Computed values

When Pt2Li3 [I4/mmm] is calculated with OFR2, the theoretical bandgap is 0.00 eV.
When BaSrPb [P4/nmm] is calculated with N12, the theoretical bandgap is 0.00 eV.
We ran CAM-B3LYP on TeAsBr [P3m1] and found that its theoretical bandgap is 3.66 eV.
When SrY3Mg4 [P4/mmm] (using the SrCa3Mg4 cell parameters) is calculated with HSE06, the theoretical bandgap is 0.00 eV.
When AuSi4As2 [C2/m] is calculated with HSE06, the theoretical bandgap is 0.00 eV.
When BaIn6Si2 [P4/mmm] is calculated with HSE03+SOC, the theoretical bandgap is 0.00 eV.
We ran GW (G0W0 from PBE) on barium tetratitanate (BaTi4O9) [Pmmn] and found that its theoretical bandgap is 4.58 eV. In the lab, it shows a band gap of 3.7 eV.
We ran PBEsol+SOC on MgNdNi2P2 [P-3m1] and found that its theoretical bandgap is 0.00 eV.